When rhombohedral SrCa3Hf4Sb8 (R-3m, #166) is calculated with DFT-LDA (remark: doubtful: it includes the strain energy of another functional's geometry), the energy relative to the composition-weighted average of CaHfSb2 and SrHfSb2 in their R-3m forms is 4.678 meV/atom.